DFT results

| crystal | symmetry | case | functional | remark | calculated band gap [eV] |
|---|---|---|---|---|---|
| (11-20)-oriented CaNbB4 surface | P6/mmm | 6.2 Å film | PBEsol | - | 0.00 |
| Hf3Zr3Ir4Cu2 | C2/m | - | SCAN+rVV10 | - | 0.00 |
| PtSbAs | P21/c | (001) surface, 6.3 Å film | TM | - | 0.00 |
| LiCdBO3 (lithium cadmium borate) | P-1 | (001) slab, 16.5 Å film | PBEsol | - | 2.64 |
| (100)-oriented Na3H2I surface | Immm | 8.6 Å film | HISS | - | 4.82 |
| La2Pd6P | - | film, in (0001) orientation,, about 11 Å thick (on the ordered crystal's own axes) | HSEsol | - | 0.00 |
| (10-10)-oriented LiYbCu2P2 surface | P-3m1 | 10.2 Å film | PBEsol | - | 0.00 |
| Ba2SrCa | P4mm | - | r2SCAN+D3(BJ)-ATM+SOC | - | 0.00 |
| SnGeO3 | P21/c | 2D slab, 1 layer | LDA | - | 2.31 |
| ZrV2SnSe8 | C2 | sheet, 2 layers | HSE06+D3(BJ) | doubtful: the cells may differ in a second way, such as a distortion that only some of them made, so their differences needn't come from the stated change | 0.69 |
| SrLaAu3 | Cmcm | (001) surface, 9.1 Å film | HSEsol | - | 0.00 |
| (100)-oriented HfTa2Al2 surface | P4/mbm | 10.7 Å film | BLYP | - | 0.00 |